Computed values

With r2SCAN+rVV10, we obtain for C13H9FN2O4 [P2_1] a C 2p orbital occupancy per atom of 2.5, an occupied C 2p band centre relative to the VBM of -4.99 eV, a H 1s orbital occupancy per atom of 0.7, an occupied H 1s band centre relative to the VBM of -5.27 eV, an O 2p orbital occupancy per atom of 4.6 and an occupied O 2p band centre relative to the VBM of -3.03 eV.